{"formula": "Sr2PdPtN", "sg": "P4/mmm, No. 123", "xc": "r2SCAN meta-GGA", "electrons per atom (filled shells, Pd 4d)": 9.8, "band centre from the Fermi level (filled shells, Pd 4d) [eV]": -2.08, "electrons per atom (filled shells, Pt 5d)": 8.6, "band centre from the Fermi level (filled shells, Pt 5d) [eV]": -3.97, "electrons per atom (filled shells, N 2p)": 4.4, "band centre from the Fermi level (filled shells, N 2p) [eV]": -4.68}
{"formula": "SrCoWO6", "sg": "C2", "xc": "r²SCAN+U", "formation energy [eV/atom]": -2.10}
{"formula": "Mg2Ir", "sg": "I4/mcm", "xc": "r2SCAN meta-GGA", "plasma frequency [eV]": 5.27, "rms Fermi velocity [×10⁵ m/s]": 6.81, "resistivity times mean free path [×10⁻¹⁶ Ω m²]": 12.5, "lowest plasma frequency [eV]": 4.46, "highest plasma frequency [eV]": 5.63, "resistivity times mean free path along best axis [×10⁻¹⁶ Ω m²]": 11.0}
{"formula": "Cs2NiF5", "sg": "P4/mmm, No. 123", "xc": "r²SCAN+U", "hole mass (along c) [m_e]": 0.62}